With RPBE//r2SCAN+rVV10, we obtain for the removal of one surface atom as NH3(g) on HCl-adsorbed GaN(101̄0) (surface density 6.1 HCl nm⁻², no preadsorbed species) (cell area 0.99 nm²) (remark: not checked against measurements; an upper bound) a lowest removal energy found among the sites, with any ligands supplied by the surface of 3.58 eV.
With PBEsol on r2SCAN geometries, we obtain for amorphous TaN with one added Zr atom (inserted into the largest voids, then relaxed, average over sites) (remark: the same calculation in r2SCAN missed its lab check; a learned potential made the glass; single hops understate the barrier to diffusion) a lowest single-hop migration barrier of 2.59 eV and a formation energy of the saddle-point configuration of the lowest-barrier hop, with μ_Zr = E(bulk Zr) of 0.99 eV.
With transition-state theory on optB88-vdW//r2SCAN+rVV10, we obtain for the reaction Hf(NMe2)4 → C8H23HfN4* + H* (by C-H scission; Hf(NMe2)4 = tetrakis(dimethylamido)hafnium) at a full inhibitor layer of butylphosphonic acid (bound by BuPO3H2 → PC4H10O3* + ½ H2; 5.4 per nm²), less one molecule per cell, on pristine W(110) (10 Pa gas pressure, 1.48 nm² cell) (remark: not checked against measurements; from a constrained structure, not a true saddle; the reference layer relaxed to a lower form; with estimated vibrations) a log10 of the surface reaction rate constant relative to the adsorbed state, k in s⁻¹, T = 250 °C of -32.9.
With r2SCAN+rVV10, we obtain for a short-circuited SrMoO₃/PbTiO₃/SrMoO₃ (001) capacitor with a tetragonal P4mm film and MoO₂-terminated electrodes (17 cation layers, PbO-terminated, cubic perovskite SrMoO₃ strained to match the film, abrupt interfaces, single domain) (remark: the same calculation in HSE06 missed its lab check; sensitive to the k-mesh; carriers spilled into the film in r2SCAN+rVV10, so barriers and fields reflect a pinned band edge, not the interface) an electron Schottky barrier height with polarization pointing away from the interface of 0.30 eV, an n-type SBH (polarization into the interface) of -0.58 eV, a hole barrier height for polarization directed away from the interface of 1.68 eV and a hole injection barrier at the electrode to which the polarization points of 2.57 eV.
With r2SCAN with HSE06 band edges, we obtain for a P-for-Zr substitution in HfZrO₄ (HZO) (space group P1̄) (ordered phase of the alloy) (remark: the host's gap may be too narrow; this method missed its lab check) a charge-state transition level (+1/-1) referenced to the VBM of 3.10 eV and a charge-state transition level (+1/-1) under the CBM of 2.28 eV.
With PBE0-D3(BJ)//ωB97X-D3(BJ), we obtain for the exchange reaction RuOF₄(g) + Al(CH₃)₃(g) → RuO(CH₃)F₃(g) + Al(CH₃)₂F(g) (remark: not checked against measurements) a 298 K reaction enthalpy of -232.3 kJ mol⁻¹.
With RPBE//rev-vdW-DF2, we obtain for scission of SiH₄* into SiH₃* and H* on the (100) face of the δ phase of Ni₂Si terminated by Ni (axes b < a < c) an activation barrier relative to the adsorbed reactant of 0.02 eV and a saddle-point energy with respect to the gaseous reactant of -1.08 eV.
With PBE0-D3(BJ)/SMD//B3LYP-D4 with 12 explicit outer waters, we obtain for the aqueous equilibrium [VO2(H2O)4]⁺ + Cl⁻ + H⁺ ⇌ [VOCl(OH)(H2O)3]⁺ + H2O (remark: not checked against measurements, and ωB97M-V/SMD's mean absolute error on binding constants is 1.8 log units) a decimal logarithm of the equilibrium constant K at 25 °C of -5.3.
With HISS, we obtain for V_O near the a-HfO₂/a-In₃GaZn₂O₈ interface (1.2 Å into the amorphous HfO2 from interface 2, total charge 0, reaction: the O vacancy + H2 → 2 H on its cations) (remark: one path at one site in one model; an end point may not be fully relaxed; may include a change elsewhere in the stack; not checked against measurements) a relative energy of the final state (zero: separated neutral site and H₂ gas molecule) of -0.37 eV.
With RPBE//rev-vdW-DF2, we obtain for the reaction Ru(MeCp)2(g) + 17 CH3CH2OH(g) → Ru(s) + 17 CH3CHO(g) + 12 CH4(g) (remark: this method missed its lab check, putting depositions too far uphill) a ΔE_elec of reaction of -1.17 eV, a free energy change of the reaction at 200 °C, 1 bar of each gas of -11.36 eV, a free energy change of the reaction at 300 °C, 1 bar of each gas of -13.07 eV and a free energy change of the reaction at 400 °C, 1 bar of each gas of -14.78 eV.
With r2SCAN+rVV10, we obtain for a short-circuited SrRuO₃/PbTiO₃/SrRuO₃ (001) capacitor with a tetragonal P4mm film and SrO-terminated electrodes (17 cation planes thick, ending in TiO2, at -3% biaxial strain, cubic perovskite SrRuO3 strained to fit the film, abrupt single-domain model, at the interface that the polarization points away from) (remark: not checked against measurements) a number of contacts per unit area between film Ti and electrode Sr atoms of 28.3 per nm², a closest Ti(film)···Sr(electrode) contact of 3.39 Å and an average length of interfacial contacts between Ti atoms of the film and Sr atoms of the electrode of 3.39 Å.
Calculations on C₂H₂(ads) → CHC(ads) + H(ads) on Si-terminated Mo₅Si₃(110) with r2SCAN+rVV10//rev-vdW-DF2 (remark: not checked against measurements) yield a ΔE_rxn (species adsorbed separately) of 0.51 eV.
With r2SCAN+rVV10, we obtain for Ge-doped tetragonal Hf₀.₅Zr₀.₅O₂ (P42/nmc) with 6.25% of the cation sites substituted (in-plane cell vectors of the polar phase's (001) plane scaled by -2% biaxial strain, own orientation of lowest energy, one special quasi-random Hf₁₅Zr₁₅Ge₂O₆₄ cell) a V/N_cation of 32.46 Å³ and a σin-plane, mean (+ tensile, − compressive) of -7.5 GPa.
With rev-vdW-DF2, we obtain for pseudomorphic Mo/Ir(110) (remark: the same calculation in r2SCAN+rVV10 missed its lab check on wetting) a layer 1 addition energy per atom, relative to the equilibrium bulk metal (negative: wets) of -0.38 eV, a ΔEf (ML 2) per atom vs. unstrained bulk metal of 0.36 eV, a ΔEf (ML 3) per atom vs. unstrained bulk metal of 0.19 eV, an excess surface energy of the monolayer-covered substrate over the bare substrate, bulk-metal reference of -0.57 J m-2, a binding energy per atom of the first monolayer relative to free atoms (positive = bound) of 7.14 eV and an energy change per atom on swapping the first monolayer with the substrate's outermost layer of -0.47 eV.
Calculations on TaB (space group Cmcm) (averaged over orientations, single crystal with fully diffuse surfaces) with r2SCAN + a Boltzmann size-effect model (remark: not checked against measurements; its bulk resistivity comes from a calculation that missed its lab check) yield a resistivity at 295 K for a film thickness of 5 nm of 22.9 μΩ·cm, a resistivity at 295 K for a film thickness of 10 nm of 16.4 μΩ·cm, a resistivity at 295 K for a film thickness of 20 nm of 12.8 μΩ·cm and a resistivity at 295 K for a film thickness of 50 nm of 10.5 μΩ·cm.
Calculations on a free-standing (010) film of 4 cation layers cut from non-polar orthorhombic (Pbcn) ZrO2 (indexed on a 5.0 × 5.6 × 5.2 Å cell, bare) with r2SCAN+rVV10 (remark: not checked against measurements; the Pbcn crystal isn't quite a minimum; it may have no barrier to the lower form; only metastable) yield a ⟨M–O⟩ bond length of 2-coordinated surface O atoms of 2.01 Å, an average Bader charge of 2-fold coordinated surface O of -1.27 e, a ⟨M–O⟩ bond length of 3-coordinated surface O atoms of 2.05 Å and an average Bader charge of 3-fold coordinated surface O of -1.29 e.
Calculations on an O atom (bonded to 3 In and 1 Zn; 3.22 Å from the defect) at an O vacancy (charge 0; the missing O was bonded to 1 In, 1 Ga and 2 Zn; nearest metals Ga at 1.5 Å, Zn at 1.8 Å, In at 2.3 Å, Zn at 2.6 Å and Ga at 3.4 Å) in amorphous InGaZnO4 (cooled at 270 K/ps) with LAK on r2SCAN geometries (remark: such values missed their lab check; a learned potential made the glass; the structure isn't a minimum in HSE06; includes a lasting rearrangement of the glass) yield a ¹⁷O C_Q of 2.85 MHz.
With PBE0-D3(BJ)//ωB97X-D3(BJ), we obtain for the reactant-side complex (gas-phase oxidative addition, RhCl(CO)₂ + CH₃CH₂I → Rh(C₂H₅)ClI(CO)₂) (total electron spin 0) (remark: not checked against measurements) a relative enthalpy at 298 K (vs. separated reactants) of -103.1 kJ mol⁻¹.
With r2SCAN+rVV10, we obtain for the etch step (*Si)SiCl3 + H(g) → *Si• + SiHCl3(g) (H• breaking the last Si-Si back bond) on Si(111) whose top-layer Si atoms each carry one H (cell area 1.15 nm²) (remark: not checked against measurements) a ΔEr from isolated reactants to desorbed products of -0.90 eV, a ΔE_rxn (separated reactants → adsorbed products, before desorption) of -1.20 eV and a ΔE_des of the gaseous product of 0.29 eV.
Calculations on the reaction O-H* + SnBr4 → O-SnBr3* + HBr (first ligand exchange) on hydroxylated β-Ga₂O₃(010) surface (5.8 terminal OH nm⁻², 5.8 bridging OH nm⁻²) (surface supercell of 1.37 nm²) with transition-state theory on RPBE//r2SCAN+rVV10 (remark: r2SCAN+rVV10 missed its lab check on barriers; a higher saddle may lie on the way; a lower path may exist; the products lie above the transition state) yield a log₁₀ of the rate of crossing the barrier from the gas, per free site, in s⁻¹, at p = 1 Torr and T = 200 °C of -17.9, a log₁₀ of the rate of crossing the barrier from the gas, per free site, in s⁻¹, at p = 1 Torr and T = 300 °C of -14.8 and a log₁₀ of the rate of crossing the barrier from the gas, per free site, in s⁻¹, at p = 1 Torr and T = 400 °C of -12.6.
With r2SCAN+rVV10, we obtain for a free-standing (101) film of 5 cation layers cut from tetragonal (P42/nmc) HfO2 (indexed on a 3.6 × 3.6 × 5.2 Å cell, with 1 × (3 O replaced by 2 N) on each face per 45 Å² cell) (remark: not checked against measurements; it may have no barrier to the lower form; only metastable) an out-of-plane distance between metal-ion layers 1 and 2, numbered from each free surface and averaged over the two of 2.857 Å and an out-of-plane distance between metal-ion layers 2 and 3, numbered from each free surface and averaged over the two of 2.973 Å.
With rev-vdW-DF2, we obtain for layer of Cl adatoms on the (211) surface of Rh (A = 1.07 nm²) a surface work function at 7.5 adsorbates/nm² of 5.64 eV, a mean atoms-in-molecules (Bader) net charge per adsorbate at 7.5 per square nanometre of -0.36 e, a surface work function at 9.4 adsorbates/nm² of 5.90 eV and a mean atoms-in-molecules (Bader) net charge per adsorbate at 9.4 per square nanometre of -0.34 e.
With rev-vdW-DF2//r2SCAN+rVV10, we obtain for the reaction Mo(PhEt)2 → Mo(PhEt)* + PhEt* (Mo(PhEt)2 = bis(ethylbenzene)molybdenum) at a full inhibitor layer of 3-hexyne (bound by hexyne → C6H9* + ½ H2; 2.8 per nm²), less one molecule per cell, on bare TiN(100) (1.78 nm² cell) (remark: not checked against measurements; a structure isn't fully relaxed; from a constrained structure, not a true saddle; the inhibitors move aside, over an unknown barrier) an ETS − E(separated reactants) of 0.97 eV and a ΔETS = ETS(with inhibitor) − ETS(without inhibitor), best site on each surface of 0.76 eV.
With ωB97M-V//ωB97X-D3(BJ), we obtain for the gas-phase reaction SbI⁻ → Sb⁻ + I (remark: not checked against measurements) a 0 K dissociation energy of 2.65 eV.